Q: What does r2SCAN+rVV10 give for Si(110):H with one H on every top-layer Si atom, after uptake of 2.4 HF per nm² (cell area 1.25 nm²) (remark: a rebuilt layer, which a real surface needn't reach; from a provisional projection)?
A: The mean ICOHP of the intact back bonds to Si before the modification (lifted surface Si bonded to 3 F of the added atoms) is -5.58 eV and the mean ICOHP of the intact back bonds to Si after the modification (lifted surface Si bonded to 3 F of the added atoms) is -6.09 eV.